Relaxed structures from a DFT study of S on Se's site in free-standing monolayer GeSe (puckered)

They can include metastable forms and reference structures, such as a clean host or a free molecule. Learned potentials proposed many of the starting structures, and made any amorphous part.

A slab (Ge50SSe49, charge +2), relaxed in r2SCAN+rVV10:
100
Lattice="18.8253 0 0 0 23.1651 0 0 0 19" pbc="T T F"
Ge 18.291 22.917 7.616
Ge 14.915 22.821 8.079
Se 16.951 3.202 8.229
Se 16.763 21.032 8.189
Se 1.808 2.843 8.362
Se 13.257 3.004 8.418
Ge 0.068 4.785 8.443
Ge 15.017 4.863 8.43
Ge 0.04 18.37 8.389
Ge 14.994 18.351 8.446
Ge 3.711 18.474 8.434
Ge 11.327 23.127 8.376
Ge 7.698 0.131 8.516
Ge 4.141 0.355 8.539
Se 5.662 2.819 8.531
Se 9.498 2.946 8.543
Ge 3.772 4.573 8.479
Ge 7.626 4.65 8.527
Ge 11.362 4.723 8.458
Ge 11.24 18.42 8.542
Se 13.06 21.237 8.486
Se 16.978 7.551 8.631
Ge 7.513 9.143 8.61
Ge 3.812 9.22 8.601
Ge 11.264 9.212 8.599
Ge 0.046 9.28 8.556
Ge 15.074 9.285 8.554
Ge 0.022 13.8 8.554
Ge 3.804 13.793 8.588
Ge 7.51 13.811 8.623
Ge 11.244 13.815 8.63
Ge 15.036 13.799 8.562
Se 16.953 16.698 8.614
Ge 7.496 18.515 8.552
Se 5.724 21.627 8.614
Se 5.634 7.403 8.732
Se 9.405 7.406 8.7
Se 1.915 7.525 8.687
Se 13.189 7.536 8.678
Se 1.914 12.083 8.737
Se 16.945 12.093 8.724
Se 1.924 16.677 8.654
Se 13.104 16.668 8.723
Se 9.433 21.465 8.665
Se 5.668 12.061 8.791
Se 9.375 12.081 8.805
Se 13.135 12.086 8.752
Se 5.598 16.825 8.753
Se 9.33 16.755 8.77
Se 1.507 22.217 8.964
Ge 17.358 1.21 9.565
Ge 1.658 1.219 10.131
Se 15.247 0.486 10.513
Ge 16.926 20.818 10.732
Se 11.485 0.648 10.804
Ge 13.398 2.364 10.825
Se 18.81 19.081 10.823
Se 3.709 5.018 10.925
Se 0.005 5.151 10.896
Se 15.125 5.185 10.906
Se 15.077 19.089 10.885
Se 3.654 19.34 10.851
Se 7.62 0.735 10.973
Ge 9.611 2.395 11.012
Ge 5.826 2.561 11.034
Se 7.543 5.032 11.014
Se 11.389 5.13 10.96
Se 0.018 9.778 11.031
Se 15.071 9.776 11.03
Se 0.011 14.427 11.01
Se 3.766 14.42 11.047
Se 15.061 14.423 11.014
Se 11.275 19.111 10.989
Se 7.466 19.236 10.991
Ge 13.179 20.805 10.996
Se 3.778 0.696 11.078
Ge 9.47 6.816 11.145
Ge 1.882 6.853 11.12
Ge 13.252 6.913 11.136
Ge 16.996 6.931 11.08
Se 3.776 9.747 11.068
Se 7.523 9.684 11.074
Se 11.278 9.726 11.07
Se 11.248 14.426 11.089
Se 7.476 14.464 11.078
Ge 1.893 16.146 11.143
Ge 16.945 16.147 11.11
Ge 9.428 20.888 11.139
Ge 5.616 20.991 11.08
Ge 5.601 6.755 11.169
Ge 1.907 11.499 11.203
Ge 5.667 11.451 11.249
Ge 13.163 11.48 11.207
Ge 16.958 11.513 11.189
Ge 13.154 16.133 11.195
Ge 5.601 16.181 11.227
Ge 9.37 16.168 11.239
Ge 9.38 11.441 11.256
Ge 1.698 20.843 11.287
S 18.7 1.511 11.384

A slab (Ge50SSe49, charge +2), relaxed in r2SCAN+rVV10:
100
Lattice="18.8253 0 0 0 23.1651 0 0 0 19" pbc="T T F"
Se 2.032 22.676 7.56
Ge 7.501 9.061 8.044
Ge 11.25 9.049 8.085
Ge 3.735 9.185 8.122
Ge 15.049 9.247 8.144
Ge 18.823 9.2 8.137
Ge 3.769 13.802 8.129
Ge 7.508 13.825 8.067
Ge 11.246 13.833 8.059
Ge 15.014 13.775 8.099
Ge 3.645 18.471 8.115
Se 5.185 2.237 8.158
Ge 3.658 4.466 8.201
Ge 15.102 4.548 8.215
Ge 11.467 4.585 8.238
Ge 7.74 4.828 8.242
Se 9.314 7.164 8.16
Se 5.656 12.064 8.207
Se 9.385 12.102 8.237
Se 13.099 12.054 8.192
Ge 18.808 13.816 8.162
Ge 7.448 18.573 8.189
Ge 11.302 18.58 8.204
Ge 7.689 0.09 8.258
Se 9.461 2.984 8.319
Ge 18.728 4.697 8.313
Se 1.875 7.429 8.275
Se 5.591 7.418 8.288
Se 13.184 7.451 8.257
Se 16.911 7.512 8.316
Se 1.869 12.089 8.263
Se 16.923 12.067 8.256
Se 5.573 16.832 8.34
Se 13.188 16.828 8.317
Se 9.361 16.89 8.277
Ge 15.097 18.519 8.261
Ge 11.409 23.146 8.259
Se 13.268 2.78 8.415
Se 16.967 2.844 8.429
Se 1.871 16.678 8.428
Se 16.963 16.769 8.403
Se 9.464 21.433 8.396
Se 5.649 21.618 8.357
Ge 15.302 23.142 8.418
Se 1.713 2.947 8.492
Ge 0.038 18.453 8.504
Se 13.326 21.447 8.451
Se 17.313 21.368 8.637
Ge 3.987 0.169 8.702
Ge 0.696 22.093 9.514
Se 11.206 9.646 10.512
Se 7.537 9.697 10.487
Se 7.51 14.449 10.53
Se 11.238 14.463 10.517
Se 3.766 5.132 10.63
Se 0 9.777 10.597
Se 3.767 9.788 10.575
Se 14.993 9.816 10.607
Se 3.807 14.305 10.611
Se 14.983 14.321 10.567
Se 3.64 19.259 10.555
Se 7.577 0.644 10.72
Se 11.32 0.595 10.714
Ge 5.653 2.307 10.709
Se 7.466 5.065 10.688
Se 11.335 5.167 10.698
Se 15.071 5.217 10.663
Ge 9.407 6.826 10.691
Ge 9.376 11.438 10.681
Ge 1.884 11.52 10.727
Ge 5.682 11.473 10.663
Ge 13.066 11.47 10.652
Ge 16.93 11.519 10.721
Se 18.805 14.343 10.654
Ge 9.369 16.192 10.715
Se 11.283 19.098 10.685
Se 7.438 19.165 10.655
Se 15.16 0.537 10.849
S 0.057 0.768 10.816
Ge 9.49 2.387 10.809
Se 18.773 5.304 10.759
Ge 1.904 6.942 10.753
Ge 5.609 6.882 10.761
Ge 13.206 6.948 10.752
Ge 16.884 7.028 10.801
Ge 16.884 16.023 10.833
Ge 5.612 16.115 10.787
Ge 13.15 16.123 10.751
Se 15.037 19.029 10.75
Ge 5.587 20.887 10.849
Ge 13.244 2.278 10.89
Ge 16.991 2.316 10.88
Ge 1.917 16.012 10.867
Ge 9.406 20.837 10.851
Ge 13.183 20.811 10.896
Se 3.636 0.55 11.018
Ge 1.763 2.419 10.97
Se 18.779 18.799 11.037
Ge 16.945 20.618 11.088
Ge 1.689 20.579 11.44

A slab (Ge50SSe49, charge +2), relaxed in r2SCAN+rVV10:
100
Lattice="18.8253 0 0 0 23.1651 0 0 0 19" pbc="T T F"
Se 1.88 21.808 7.501
Ge 3.811 4.565 7.847
Ge 3.786 9.225 7.787
Ge 7.572 9.197 7.788
Ge 11.307 9.175 7.807
Ge 15.049 9.21 7.821
Ge 18.816 9.229 7.803
Ge 7.568 4.503 7.922
Ge 11.357 4.47 7.932
Ge 15.09 4.509 7.906
Ge 0.028 4.573 7.872
Se 9.435 7.426 7.921
Se 1.889 7.495 7.873
Se 5.675 7.482 7.882
Se 16.939 7.484 7.931
Ge 3.763 13.893 7.927
Ge 7.505 13.918 7.911
Ge 3.833 0.08 7.977
Se 1.921 2.861 8.018
Se 13.192 7.451 7.966
Se 1.875 12.161 7.989
Se 5.647 12.151 7.957
Se 9.387 12.187 7.988
Se 13.14 12.196 7.983
Se 16.931 12.18 8.003
Ge 11.254 13.939 7.968
Ge 15.036 13.919 7.997
Ge 18.822 13.909 7.999
Se 13.247 2.728 8.139
Se 5.665 2.788 8.105
Se 9.453 2.764 8.119
Se 16.987 2.807 8.053
Ge 7.589 23.11 8.114
Ge 3.627 18.665 8.167
Se 5.663 21.405 8.157
Ge 11.394 23.109 8.247
Se 1.833 16.829 8.311
Se 13.149 16.816 8.292
Se 9.351 16.92 8.26
Se 5.557 16.972 8.279
Ge 11.28 18.596 8.267
Ge 7.458 18.679 8.278
Se 9.473 21.38 8.326
Se 16.932 16.815 8.361
Ge 15.034 18.535 8.365
Ge 15.276 23.065 8.368
Se 13.309 21.394 8.474
Ge 18.787 18.522 8.589
Se 17.138 21.219 8.73
Ge 0.604 21.917 9.468
Se 0.036 5.225 10.327
Se 3.79 5.252 10.301
Ge 1.911 6.979 10.34
Se 0.001 9.789 10.291
Se 3.777 9.769 10.278
Se 7.54 9.773 10.271
Se 11.283 9.786 10.277
Se 15.047 9.814 10.296
Se 7.542 5.194 10.355
Se 11.323 5.161 10.374
Se 15.106 5.168 10.359
Ge 9.439 6.912 10.391
Ge 13.207 6.902 10.435
Ge 16.964 6.94 10.399
Ge 5.676 6.967 10.353
Ge 1.894 11.506 10.427
Ge 5.658 11.505 10.399
Ge 9.405 11.518 10.428
Ge 13.151 11.531 10.421
Ge 16.94 11.525 10.437
Se 3.782 14.356 10.424
Se 7.479 14.442 10.404
Se 3.676 0.514 10.451
S 0.104 0.818 10.47
Ge 1.916 2.375 10.503
Ge 17.077 2.386 10.523
Se 15.002 14.328 10.5
Se 0.009 14.356 10.513
Se 11.218 14.402 10.466
Se 7.52 0.564 10.567
Ge 5.602 2.266 10.587
Ge 9.413 2.323 10.617
Ge 13.233 2.366 10.646
Se 3.58 19.316 10.603
Se 11.336 0.612 10.676
Se 15.185 0.668 10.739
Ge 1.908 16.066 10.738
Ge 5.599 16.142 10.692
Ge 13.124 16.079 10.719
Ge 9.351 16.156 10.678
Se 11.249 19.091 10.747
Se 7.425 19.2 10.73
Ge 5.551 21.004 10.67
Ge 16.9 16.017 10.785
Ge 9.382 20.871 10.82
Se 14.954 18.918 10.87
Ge 13.156 20.778 10.941
Se 18.731 18.763 11.122
Ge 16.845 20.542 11.19
Ge 1.604 20.604 11.499

A slab (Ge50SSe49, charge +2, net moment 2 μB), relaxed in r2SCAN+rVV10:
100
Lattice="18.8253 0 0 0 23.1651 0 0 0 19" pbc="T T F"
Se 1.744 22.186 7.469
Ge 3.85 0.178 8.032
Ge 7.556 23.089 8.232
Ge 11.35 4.527 8.32
Ge 7.581 4.607 8.343
Ge 15.087 4.569 8.32
Ge 0.014 4.666 8.323
Ge 3.801 4.682 8.309
Ge 3.786 9.247 8.35
Ge 7.517 13.866 8.321
Ge 3.639 18.514 8.264
Se 5.631 21.392 8.258
Se 9.442 2.823 8.414
Se 13.238 2.779 8.441
Se 5.674 2.914 8.4
Se 16.99 2.875 8.391
Se 1.913 2.971 8.355
Se 1.89 7.514 8.415
Se 5.675 7.51 8.42
Ge 7.568 9.236 8.354
Ge 11.314 9.222 8.363
Ge 15.052 9.24 8.38
Ge 18.82 9.25 8.367
Se 5.648 12.116 8.444
Ge 3.764 13.861 8.391
Ge 11.271 13.885 8.369
Ge 15.047 13.874 8.413
Ge 18.817 13.871 8.442
Ge 11.288 18.535 8.414
Ge 7.467 18.591 8.382
Se 9.471 21.375 8.408
Ge 11.394 23.111 8.396
Se 9.438 7.483 8.452
Se 13.192 7.49 8.482
Se 16.941 7.509 8.455
Se 1.875 12.13 8.485
Se 9.401 12.137 8.452
Se 13.159 12.148 8.462
Se 16.933 12.135 8.5
Se 9.375 16.842 8.484
Se 13.164 16.768 8.524
Se 5.577 16.856 8.496
Ge 15.053 18.493 8.531
Ge 15.297 23.065 8.523
Se 1.84 16.701 8.568
Se 16.947 16.765 8.585
Se 13.317 21.389 8.569
Ge 0.002 18.47 8.738
Se 17.148 21.208 8.841
Ge 0.637 21.938 9.498
Se 3.676 0.484 10.545
Se 7.501 0.498 10.714
S 0.093 0.744 10.69
Se 3.607 19.277 10.683
Ge 5.541 20.984 10.741
Ge 5.589 2.21 10.835
Ge 1.9 2.303 10.805
Ge 17.077 2.315 10.84
Se 11.321 5.115 10.788
Se 15.095 5.132 10.796
Se 0.028 5.201 10.804
Se 3.792 5.22 10.789
Se 7.553 5.164 10.808
Se 0.002 9.797 10.844
Se 3.781 9.792 10.828
Se 7.547 9.797 10.824
Se 11.291 9.813 10.828
Se 15.047 9.817 10.849
Se 11.233 14.446 10.84
Se 7.499 14.479 10.787
Se 7.434 19.204 10.828
Se 11.323 0.534 10.855
Se 15.172 0.589 10.925
Ge 9.393 2.244 10.876
Ge 13.224 2.287 10.919
Ge 1.907 6.948 10.885
Ge 5.685 6.933 10.89
Ge 9.452 6.876 10.914
Ge 13.197 6.856 10.939
Ge 16.95 6.905 10.919
Ge 1.892 11.526 10.945
Ge 5.662 11.534 10.912
Ge 9.414 11.549 10.922
Ge 13.163 11.555 10.929
Se 0 14.406 10.932
Se 3.796 14.388 10.865
Se 15.011 14.397 10.893
Ge 9.368 16.214 10.937
Se 11.255 19.123 10.884
Ge 9.372 20.884 10.887
Ge 16.939 11.535 10.959
Ge 1.911 16.12 11.028
Ge 16.908 16.107 11.04
Ge 5.619 16.195 10.96
Ge 13.129 16.152 10.982
Se 14.969 18.954 11.028
Ge 13.166 20.811 11.033
Se 18.754 18.803 11.269
Ge 16.874 20.58 11.302
Ge 1.663 20.647 11.531

A slab (Ge50SSe49, charge +2), relaxed in r2SCAN+rVV10:
100
Lattice="18.8253 0 0 0 23.1651 0 0 0 19" pbc="T T F"
Ge 0.002 9.19 8.069
Ge 3.775 9.184 8.076
Ge 7.534 9.172 8.09
Ge 11.293 9.171 8.091
Ge 15.052 9.183 8.076
Se 1.886 12.13 8.126
Se 5.655 12.129 8.136
Se 9.414 12.13 8.147
Se 13.173 12.129 8.138
Se 16.941 12.13 8.128
Ge 0 13.87 8.051
Ge 3.771 13.87 8.054
Ge 7.535 13.872 8.063
Ge 11.294 13.872 8.063
Ge 15.056 13.87 8.055
Ge 0.002 4.562 8.247
Se 1.887 7.457 8.229
Se 16.941 7.457 8.228
Ge 0.002 18.54 8.245
Ge 7.53 4.545 8.297
Ge 11.298 4.547 8.297
Ge 3.769 4.554 8.276
Ge 15.059 4.558 8.279
Se 5.65 7.442 8.258
Se 9.413 7.436 8.265
Se 13.177 7.441 8.257
Se 1.887 16.802 8.265
Se 5.65 16.817 8.285
Se 9.413 16.821 8.288
Se 13.178 16.819 8.284
Se 16.941 16.804 8.265
Ge 3.764 18.549 8.256
Ge 7.53 18.558 8.277
Ge 11.296 18.559 8.279
Ge 15.065 18.552 8.262
Ge 0.001 0.007 8.355
Se 1.881 2.826 8.404
Se 5.643 2.813 8.444
Se 13.185 2.817 8.445
Se 16.946 2.829 8.405
Se 1.875 21.426 8.444
Se 16.953 21.422 8.442
Ge 15.067 23.149 8.394
Ge 3.761 23.154 8.4
Ge 7.529 23.16 8.421
Ge 11.3 23.159 8.422
Se 9.414 2.813 8.454
Se 5.648 21.421 8.454
Se 9.415 21.424 8.47
Se 13.179 21.416 8.455
Se 0.001 9.829 10.532
Se 3.765 9.831 10.538
Se 7.53 9.828 10.549
Se 11.297 9.826 10.549
Se 15.062 9.829 10.538
Se 0.001 14.407 10.544
Se 3.766 14.406 10.547
Se 15.062 14.409 10.547
Ge 1.883 11.569 10.586
Ge 5.649 11.568 10.595
Ge 9.414 11.564 10.606
Ge 13.179 11.566 10.598
Ge 16.944 11.568 10.588
Se 7.531 14.413 10.555
Se 11.297 14.415 10.555
S 0 0.595 10.67
Se 0.002 5.225 10.691
Se 3.753 5.21 10.716
Se 7.526 5.205 10.737
Se 11.301 5.207 10.737
Se 15.075 5.212 10.718
Ge 5.641 6.945 10.745
Ge 13.186 6.947 10.744
Ge 1.881 6.96 10.714
Ge 16.948 6.962 10.712
Ge 1.884 16.139 10.705
Ge 5.646 16.14 10.722
Ge 9.414 16.146 10.726
Ge 13.181 16.143 10.721
Ge 16.944 16.141 10.705
Se 0.002 19.028 10.73
Se 3.754 19.051 10.743
Se 15.074 19.05 10.748
Se 15.099 0.538 10.85
Ge 9.413 6.944 10.752
Se 7.526 19.049 10.763
Se 11.301 19.047 10.765
Se 3.729 0.539 10.855
Se 7.518 0.551 10.881
Se 11.311 0.551 10.881
Ge 1.794 2.234 10.885
Ge 17.03 2.234 10.885
Ge 5.62 2.287 10.938
Ge 9.414 2.286 10.949
Ge 13.209 2.286 10.937
Ge 1.87 20.776 10.909
Ge 5.64 20.781 10.918
Ge 9.413 20.779 10.932
Ge 13.187 20.78 10.919
Ge 16.959 20.777 10.908

A slab (Ge50SSe49), relaxed in r2SCAN+rVV10:
100
Lattice="18.8253 0 0 0 23.1651 0 0 0 19" pbc="T T F"
Ge 0.001 23.131 8.147
Ge 0.001 4.608 8.181
Ge 3.767 4.597 8.206
Ge 7.53 4.586 8.223
Ge 11.298 4.587 8.225
Ge 15.06 4.598 8.21
Ge 0 9.238 8.236
Ge 3.774 9.232 8.24
Ge 15.053 9.232 8.242
Ge 0 13.856 8.247
Ge 3.771 13.856 8.249
Ge 0 18.475 8.218
Ge 3.761 18.488 8.228
Ge 7.53 18.496 8.24
Ge 11.297 18.495 8.242
Ge 15.065 18.488 8.231
Ge 3.759 23.115 8.189
Ge 7.528 23.125 8.215
Ge 11.299 23.126 8.217
Ge 15.068 23.114 8.191
Se 1.879 2.875 8.301
Se 5.642 2.86 8.339
Se 13.185 2.86 8.342
Se 16.948 2.876 8.3
Ge 7.533 9.219 8.252
Ge 11.294 9.219 8.253
Ge 7.534 13.86 8.258
Ge 11.293 13.86 8.259
Ge 15.055 13.857 8.252
Se 1.872 21.396 8.337
Se 5.646 21.394 8.344
Se 13.18 21.394 8.347
Se 16.954 21.395 8.336
Se 9.414 2.859 8.351
Se 1.887 7.511 8.357
Se 5.649 7.495 8.378
Se 9.413 7.488 8.383
Se 13.178 7.494 8.38
Se 16.94 7.511 8.359
Se 1.886 12.13 8.384
Se 5.655 12.13 8.393
Se 9.414 12.131 8.401
Se 13.172 12.13 8.395
Se 16.94 12.13 8.385
Se 1.887 16.751 8.371
Se 5.648 16.768 8.384
Se 9.414 16.769 8.388
Se 13.179 16.767 8.387
Se 16.939 16.751 8.372
Se 9.414 21.4 8.36
S 0 0.594 10.455
Se 3.728 0.541 10.639
Se 15.099 0.541 10.641
Se 0.001 5.178 10.644
Se 7.516 0.552 10.668
Se 11.31 0.553 10.671
Ge 1.788 2.215 10.738
Ge 17.035 2.216 10.738
Se 3.752 5.158 10.665
Se 7.525 5.157 10.682
Se 11.301 5.157 10.684
Se 15.075 5.159 10.669
Se 0.001 9.81 10.694
Se 3.767 9.809 10.698
Se 7.531 9.802 10.707
Se 11.295 9.802 10.709
Se 15.06 9.809 10.7
Se 0.001 14.448 10.7
Se 3.767 14.448 10.702
Se 15.06 14.449 10.705
Se 7.531 14.457 10.71
Se 11.296 14.457 10.712
Se 0.001 19.078 10.666
Se 3.752 19.104 10.678
Se 7.525 19.1 10.69
Se 11.301 19.1 10.692
Se 15.075 19.103 10.68
Ge 5.617 2.273 10.791
Ge 9.412 2.272 10.805
Ge 13.209 2.274 10.794
Ge 1.88 6.899 10.806
Ge 5.639 6.882 10.827
Ge 9.413 6.883 10.832
Ge 13.187 6.882 10.83
Ge 16.947 6.899 10.807
Ge 1.884 11.537 10.837
Ge 5.65 11.533 10.846
Ge 13.176 11.533 10.848
Ge 16.943 11.537 10.839
Ge 1.884 16.177 10.829
Ge 5.645 16.182 10.84
Ge 9.413 16.187 10.844
Ge 13.181 16.182 10.842
Ge 16.944 16.177 10.83
Ge 1.867 20.824 10.798
Ge 5.639 20.829 10.803
Ge 9.413 20.826 10.818
Ge 13.187 20.828 10.806
Ge 16.961 20.824 10.798
Ge 9.413 11.529 10.853

A slab (Ge50SSe49), relaxed in r2SCAN+rVV10:
100
Lattice="18.8253 0 0 0 23.1651 0 0 0 19" pbc="T T F"
Se 1.698 22.247 7.462
Ge 3.857 0.161 8.004
Ge 11.357 4.504 8.346
Ge 15.095 4.532 8.336
Ge 0.001 4.64 8.315
Ge 3.781 4.661 8.306
Ge 3.61 18.502 8.33
Ge 7.534 23.056 8.257
Se 16.993 2.838 8.447
Se 1.891 2.948 8.399
Se 5.667 2.918 8.437
Ge 7.575 4.603 8.358
Ge 3.789 9.25 8.382
Ge 7.576 9.211 8.375
Ge 11.308 9.206 8.396
Ge 15.043 9.245 8.416
Ge 18.816 9.262 8.404
Ge 7.513 13.888 8.404
Ge 11.274 13.905 8.443
Ge 7.469 18.575 8.419
Se 5.614 21.367 8.359
Ge 11.375 23.098 8.428
Se 9.438 2.823 8.462
Se 13.247 2.757 8.503
Se 1.888 7.537 8.487
Se 5.674 7.509 8.486
Se 9.446 7.461 8.515
Se 13.188 7.487 8.539
Se 16.932 7.53 8.517
Se 5.662 12.13 8.549
Ge 3.769 13.858 8.462
Ge 15.05 13.877 8.479
Ge 18.813 13.868 8.511
Ge 11.297 18.531 8.47
Se 9.458 21.372 8.508
Se 1.876 12.138 8.58
Se 16.928 12.139 8.607
Se 9.397 12.172 8.557
Se 13.154 12.167 8.568
Se 9.385 16.839 8.579
Se 13.178 16.782 8.64
Se 5.557 16.863 8.578
Ge 15.066 18.503 8.601
Se 13.306 21.393 8.65
Ge 15.286 23.054 8.57
Se 1.842 16.689 8.707
Se 16.964 16.794 8.707
Ge 0.034 18.487 8.84
Se 17.144 21.206 8.892
Ge 0.634 21.932 9.505
Se 3.664 0.479 10.507
Se 7.489 0.517 10.713
S 0.095 0.708 10.734
Se 3.592 19.285 10.733
Ge 5.569 2.201 10.849
Ge 1.898 2.277 10.836
Se 11.326 5.094 10.8
Se 15.099 5.125 10.796
Se 0.021 5.203 10.783
Se 3.781 5.204 10.775
Se 7.547 5.151 10.817
Se 3.787 9.792 10.848
Se 7.558 9.773 10.833
Se 11.286 9.809 10.849
Ge 5.536 20.969 10.836
Se 11.313 0.547 10.869
Ge 9.38 2.249 10.913
Ge 17.088 2.284 10.893
Ge 1.903 6.93 10.935
Ge 5.672 6.908 10.938
Se 0.001 9.794 10.873
Se 15.034 9.806 10.877
Se 3.806 14.379 10.926
Se 15.022 14.412 10.943
Se 7.49 14.517 10.854
Se 11.237 14.465 10.901
Se 11.257 19.131 10.923
Se 7.429 19.187 10.854
Se 15.174 0.575 10.963
Ge 13.222 2.275 10.974
Ge 9.452 6.846 10.963
Ge 13.198 6.831 10.977
Ge 16.95 6.895 10.959
Ge 1.895 11.513 11.024
Ge 5.68 11.508 10.997
Ge 9.407 11.529 11.002
Ge 13.157 11.541 11.015
Ge 16.931 11.514 11.049
Se 18.822 14.4 10.99
Ge 5.599 16.212 11.031
Ge 9.375 16.233 11.021
Ge 9.358 20.871 10.978
Ge 1.918 16.091 11.146
Ge 16.917 16.108 11.144
Ge 13.139 16.157 11.084
Se 14.978 18.991 11.082
Ge 13.156 20.824 11.105
Se 18.763 18.839 11.36
Ge 16.881 20.613 11.354
Ge 1.666 20.689 11.538

A slab (Ge50SSe49, charge +1, net moment 1 μB), relaxed in r2SCAN+rVV10:
100
Lattice="18.8253 0 0 0 23.1651 0 0 0 19" pbc="T T F"
Se 1.768 22.07 7.473
Ge 3.846 0.134 7.997
Ge 15.093 4.513 8.136
Ge 0.01 4.605 8.111
Ge 3.793 4.615 8.093
Ge 3.789 9.235 8.09
Ge 7.574 9.203 8.088
Ge 11.307 9.19 8.11
Ge 15.045 9.23 8.129
Ge 18.817 9.246 8.111
Se 1.903 2.907 8.23
Ge 11.359 4.484 8.155
Ge 7.574 4.555 8.155
Se 9.44 7.443 8.229
Se 1.888 7.515 8.185
Se 5.676 7.494 8.192
Se 16.935 7.51 8.231
Ge 3.766 13.883 8.216
Ge 7.512 13.908 8.173
Ge 11.266 13.925 8.222
Ge 3.621 18.568 8.241
Ge 7.562 23.077 8.203
Se 13.246 2.739 8.343
Se 9.447 2.792 8.306
Se 16.99 2.817 8.277
Se 5.668 2.858 8.282
Se 13.191 7.471 8.263
Se 5.655 12.147 8.259
Se 1.876 12.154 8.292
Se 9.394 12.183 8.281
Se 13.147 12.181 8.285
Se 16.929 12.16 8.311
Ge 15.041 13.899 8.254
Ge 18.816 13.893 8.275
Se 5.638 21.385 8.275
Se 5.562 16.909 8.439
Se 9.373 16.88 8.435
Ge 7.464 18.628 8.368
Ge 11.29 18.568 8.399
Se 9.467 21.369 8.44
Ge 11.386 23.096 8.361
Se 1.835 16.743 8.521
Se 13.167 16.804 8.485
Ge 15.055 18.522 8.512
Ge 15.284 23.056 8.495
Se 16.945 16.799 8.554
Se 13.309 21.386 8.584
Ge 18.822 18.498 8.727
Se 17.145 21.214 8.836
Ge 0.629 21.928 9.501
Se 3.667 0.495 10.491
S 0.097 0.762 10.635
Se 11.325 5.132 10.602
Se 0.027 5.22 10.571
Se 3.786 5.232 10.554
Se 7.545 5.174 10.602
Se 15.101 5.153 10.59
Ge 1.906 6.96 10.646
Se 0.002 9.793 10.589
Se 3.783 9.783 10.567
Se 7.548 9.777 10.556
Se 11.284 9.798 10.571
Se 15.041 9.813 10.596
Se 7.487 14.477 10.646
Se 7.503 0.539 10.658
Ge 5.583 2.234 10.73
Ge 1.902 2.325 10.694
Ge 17.081 2.334 10.738
Ge 5.675 6.941 10.656
Ge 9.446 6.883 10.69
Ge 13.203 6.873 10.718
Ge 16.955 6.925 10.688
Ge 1.896 11.511 10.732
Ge 5.669 11.51 10.703
Ge 9.407 11.525 10.724
Ge 13.152 11.536 10.729
Ge 16.937 11.522 10.749
Se 3.796 14.362 10.697
Se 11.229 14.434 10.701
Se 15.011 14.364 10.74
Se 3.587 19.293 10.662
Se 11.323 0.575 10.796
Ge 9.395 2.284 10.78
Ge 13.227 2.318 10.832
Se 0.002 14.371 10.773
Se 7.426 19.188 10.814
Ge 5.538 20.98 10.766
Se 15.176 0.616 10.878
Ge 13.134 16.116 10.921
Ge 5.601 16.175 10.875
Ge 9.365 16.196 10.866
Se 11.254 19.109 10.867
Ge 9.367 20.867 10.922
Ge 1.913 16.075 10.955
Ge 16.907 16.056 10.985
Se 14.97 18.956 11.005
Ge 13.159 20.801 11.047
Se 18.749 18.797 11.256
Ge 16.872 20.576 11.296
Ge 1.643 20.644 11.527

A slab (Ge50SSe49, charge +1, net moment 1 μB), relaxed in r2SCAN+rVV10:
100
Lattice="18.8253 0 0 0 23.1651 0 0 0 19" pbc="T T F"
Se 1.771 22.061 7.468
Ge 3.848 0.13 7.981
Ge 11.362 4.492 8.133
Ge 15.098 4.52 8.117
Ge 0.013 4.61 8.094
Ge 3.795 4.623 8.074
Ge 7.576 4.564 8.136
Ge 3.79 9.25 8.109
Ge 7.576 9.218 8.105
Ge 11.309 9.205 8.126
Ge 15.048 9.245 8.146
Ge 18.819 9.261 8.129
Se 1.906 2.912 8.206
Se 1.89 7.529 8.191
Se 5.677 7.508 8.196
Se 9.442 7.457 8.229
Se 16.937 7.524 8.235
Ge 7.514 13.913 8.207
Ge 7.564 23.074 8.179
Se 13.249 2.745 8.316
Se 9.449 2.799 8.277
Se 16.993 2.82 8.257
Se 5.671 2.865 8.255
Se 13.193 7.484 8.265
Se 1.879 12.16 8.326
Se 5.657 12.153 8.294
Se 9.396 12.189 8.315
Se 13.149 12.187 8.318
Se 16.931 12.165 8.344
Ge 3.768 13.889 8.252
Ge 11.267 13.93 8.254
Ge 15.044 13.903 8.286
Ge 18.818 13.897 8.309
Ge 3.621 18.563 8.252
Se 5.639 21.382 8.263
Ge 11.389 23.092 8.334
Ge 7.464 18.624 8.374
Ge 11.292 18.564 8.402
Se 9.469 21.366 8.423
Se 1.837 16.739 8.543
Se 13.169 16.801 8.502
Se 5.563 16.906 8.46
Se 9.374 16.877 8.452
Ge 15.057 18.519 8.518
Ge 15.289 23.05 8.474
Se 16.948 16.797 8.572
Se 13.312 21.382 8.568
Ge 0.001 18.497 8.739
Se 17.148 21.21 8.827
Ge 0.63 21.928 9.496
Se 3.672 0.504 10.472
Se 3.789 5.228 10.54
Se 7.506 0.546 10.631
S 0.1 0.768 10.617
Se 11.327 5.128 10.584
Se 15.103 5.15 10.574
Se 0.03 5.217 10.557
Se 7.548 5.17 10.587
Ge 1.908 6.955 10.646
Se 0.004 9.79 10.611
Se 3.785 9.78 10.59
Se 7.551 9.774 10.578
Se 11.286 9.794 10.592
Se 15.043 9.809 10.618
Ge 5.588 2.243 10.703
Ge 1.904 2.332 10.67
Ge 17.08 2.338 10.718
Ge 5.678 6.937 10.654
Ge 9.448 6.878 10.686
Ge 13.205 6.868 10.715
Ge 16.958 6.92 10.687
Ge 5.671 11.507 10.736
Se 3.798 14.368 10.733
Se 11.231 14.442 10.732
Se 7.49 14.485 10.679
Se 3.589 19.302 10.669
Se 11.325 0.58 10.766
Ge 9.399 2.29 10.751
Ge 13.227 2.322 10.804
Ge 1.898 11.507 10.765
Ge 9.409 11.521 10.755
Ge 13.154 11.533 10.759
Ge 16.938 11.518 10.781
Se 0.003 14.378 10.805
Se 15.012 14.372 10.77
Se 7.429 19.201 10.816
Ge 5.539 20.992 10.757
Se 15.176 0.621 10.854
Ge 13.136 16.127 10.942
Ge 5.603 16.184 10.901
Ge 9.367 16.206 10.888
Se 11.256 19.122 10.866
Ge 9.37 20.881 10.909
Ge 1.914 16.082 10.981
Ge 16.909 16.066 11.007
Se 14.972 18.967 11.008
Ge 13.161 20.814 11.035
Se 18.75 18.806 11.266
Ge 16.874 20.589 11.29
Ge 1.644 20.653 11.532
